Simulation summary

Within DFT-r2SCAN, BaNiGaO (space group P4/nmm) is found to have a magnetic moment per atom of 0.0 μB per atom.

double perovskite Sr2NdSbO6 was studied in DFT-r2SCAN (remark: 4f moments left out), where its magnetic moment per atom equals 0.0 μB per atom.

CaLa2Ga6 (space group P6/mmm) was studied in DFT-r2SCAN, where its magnetic moment per atom equals 0.0 μB per atom.

Ta2V4O9 (space group P-3c1) was studied in DFT-r2SCAN, where its magnetic moment per atom equals 0.0 μB per atom.

Within DFT-r2SCAN, TaAsO4 (space group I-4) is found to have a magnetic moment per atom of 0.0 μB per atom.

LiNb2O5 (space group Cmcm) was studied in DFT-r2SCAN, where its magnetic moment per atom equals 0.0 μB per atom.

Within DFT-r2SCAN, ThMg2Si2 (space group P-3m1) is found to have a magnetic moment per atom of 0.0 μB per atom.

Within r2SCAN+rVV10, MoSi2N4 (space group P63/mmc) is found to have a magnetic moment per atom of 0.0 μB per atom.

Ta16W16O87Te (space group R3m) was studied in r2SCAN+rVV10, where its magnetic moment per atom equals 0.0 μB per atom.

AgCuGa2Te2Se2 (space group C2) was studied in r2SCAN+rVV10, where its magnetic moment per atom equals 0.0 μB per atom.

CaUZr22O24N16 (space group Pmm2) was studied in r2SCANh, where its magnetic moment per atom equals 0.0 μB per atom.

Within DFT-r2SCAN, NaIr2Si2 (space group P4/nmm) is found to have a magnetic moment per atom of 0.0 μB per atom.